With r2SCAN, we obtain for Sc2GaSi (Amm2) a position of the reflectivity dip of 630 nm and a R at the reflectance dip of 42 %.

Calculations on Pd12AuB4 (Im-3) with r2SCAN yield an ε2^inter(0.5 eV) of 61, an ε2^inter(0.75 eV) of 36, an ε2^inter(1 eV) of 22, an ε2^inter(1.25 eV) of 19, an ε2^inter(1.5 eV) of 25 and an ε2^inter(2 eV) of 21.

With HSE06, we obtain for Ba₃Hf₂O₇ (#139) a calculated band-gap energy of 5.19 eV.

With r2SCAN, we obtain for Ni2CuSb (Fm-3m) an average Ni Bader charge of -0.14 e, an average Cu Bader charge of 0.10 e and an average Sb Bader charge of 0.17 e.

Calculations on LaY₂Pt₄ (#71) with r2SCAN yield a shear modulus G of 26.3 GPa, a Young's modulus of 73.3 GPa, a lateral contraction ratio ν of 0.39, a theoretical density of 11.6 g/cc, a modulus of hydrostatic compression of 112 GPa and an AU of 0.66.

With r2SCAN+rVV10, we obtain for Hf4Te5S (C2/m) a plasma frequency of 2.65 eV, a root-mean-square Fermi velocity of 5.19 ×10⁵ m/s, a product of resistivity and mean free path of 38.3 ×10⁻¹⁶ Ω m², a lowest Drude plasma frequency of 0.77 eV, a highest plasma frequency ωp in any direction of 4.18 eV and a ρλ product along the best axis of 16.1 ×10⁻¹⁶ Ω m².

Calculations on Mg₃Ni₂In₇ (#65) with r2SCAN yield an average Bader volume of Mg of 7.8 Å^3, an average Bader volume of Ni of 19.1 Å^3 and an average Bader volume of In of 27.8 Å^3.

Calculations on Ba₃SmRu₂O₉ (#194) with r2SCAN yield a net magnetic moment excluding 4f moments of 0.00 μB per formula unit.